Computed values

According to ωB97M-V//r2SCAN+rVV10, the reaction CF3C2H4SH → C3H4F3S* + H* (by S-H scission, opening one of the surface's Si-O bonds) on amorphous SiO2 with 4.1 OH per nm² (1.45 nm² cell) (remark: not checked against measurements; one patch of a glass that a learned potential made; the slab has a lower form) has a ΔEr for forming the adsorbed products from the non-interacting reactants of -0.48 eV.
At the harmonic transition-state theory on RPBE//rev-vdW-DF2 level, the reaction NiCp(NO)* + H* → Ni(NO)* + CpH* on Ni/Si-terminated NiSi(111) (remark: the path may rise further; a lower path, on which other bonds change too, may exist; only an estimate, as no saddle converged; further bonds break past the saddle) shows a log10 of the forward rate constant in s⁻¹ at 200 °C, per site at unit coverages of -5.4, a log10 of the forward rate constant in s⁻¹ at 300 °C, per site at unit coverages of -2.2, a log10 of the forward rate constant in s⁻¹ at 400 °C, per site at unit coverages of 0.2 and a log10 of the reverse rate constant in s⁻¹ at 300 °C, per site at unit coverages of -2.8.